DFT results

[GGA-PBEsol] V2B3 [Cmcm], under biaxial strain of +2% in the (001) plane, other dimensions fixed (remark: without LO-TO splitting): top zone-centre optical mode = 914 1/cm
[GGA-PBEsol] Cs2Ag2SeTe [P4mm] (remark: without LO-TO splitting): top zone-centre optical mode = 124 1/cm
[PET-OMAD-S (machine-learned potential)] Ga4AlAs5 [I-4] (remark: without LO-TO splitting): top zone-centre optical mode = 336 1/cm
[r²SCAN] BaB2HfO6 [R-3] (remark: without LO-TO splitting): top zone-centre optical mode = 1264 1/cm